Calculations on monoclinic Fe₂CoCu (space group P2/m) (+3.6% biaxial strain in the (001) plane, other dimensions held) with PBE yield a density of electronic states g(E) within roughly 0.2 eV on either side of the Fermi level of 0.952 states/eV per atom, a Fermi-surface average of vF of 2.781 10⁵ m/s, a spin polarisation near the Fermi level of -62.71 %, a maximum atom-resolved spin moment of 2.666 μB, an elastic strain energy of 32.63 meV per atom and an average in-plane stress (tensile positive) of 11.41 GPa.

Calculations on monoclinic nickel hexathiohypodiphosphate (space group C2/m) (+1% biaxial strain in the (001) plane, other dimensions held) with r2SCAN yield a net magnetic moment μ of 0.00 μ_B/atom.

Calculations on GeSc2Te4 (space group I-4m2) with PBEsol (remark: doubtful: the gap is so narrow that the bands may be crossed or inverted) yield a calculated lowest direct bandgap of 0.079 eV.

Calculations on rhombohedral Sr₃CoIrO₆ (space group R3̄c) with CHGNet 0.3.0 (machine-learned potential) yield a G_Hill of 29.97 GPa, a Young's modulus (Voigt–Reuss–Hill average) of 80.88 GPa, a c11 of 130.2 GPa, a c12 of 71.40 GPa, a c13 of 64.03 GPa and a c33 of 146.7 GPa.

Calculations on trigonal ordered Sc₀.₅In₀.₅N (space group P3m1) (-3% biaxial strain in the (0001) plane) with PBEsol (remark: without LO-TO splitting) yield a highest Γ-point phonon frequency of 590 cm⁻¹.

As measured, CdTe (F-43m) has a bulk modulus of 42.9 GPa. Calculations on cinnabar-type cadmium(II) telluride with PBE yield a bulk modulus B0 of 39 GPa.

Calculations on tetragonal MgSnO₂ (space group P4mm) with HSE06@PBE yield a calculated bandgap of 2.23 eV.

Calculations on monoclinic ordered Cd₀.₃₇₅Zn₀.₆₂₅S₀.₆₂₅Se₀.₃₇₅ (space group Cm) with SevenNet-0 (machine-learned potential) (remark: without LO-TO splitting) yield a highest Γ-point phonon frequency of 284 cm⁻¹.

Calculations on AlN (space group Fm-3m) (at 3 GPa) with r2SCAN yield an orientationally averaged effective hole mass (harmonic average) of 0.579 mₑ.

With r2SCAN+rVV10, we obtain for hexagonal Ga₂SbCl (space group P6̄m2) (remark: doubtful: it includes the strain energy of another functional's geometry) a formation energy per atom of -0.22 eV per atom.

Calculations on rhombohedral LiMnC₂O₆ (space group R3̄) with PBE+U yield a net magnetic moment μ of 0.40 μ_B/atom.

With SevenNet-l3i5 (machine-learned potential), we obtain for ZrTaC (space group P3m1) (remark: doubtful: the cell is unstable against strain in DFT) a bulk modulus B0 of 179 GPa.